Computed values

When diamond cubic Si [Fd-3m] is calculated with DFT (PBE), the bulk modulus B is 89 GPa. In the lab, it shows a bulk modulus of 102 GPa (diamond structure, single crystal).
When ordered RbCl<sub>0.5</sub>I<sub>0.5</sub> (110) [P4/mmm] (14.6 Å slab) is calculated with DFT (PBEsol), the valence band maximum below the vacuum level is 5.11 eV.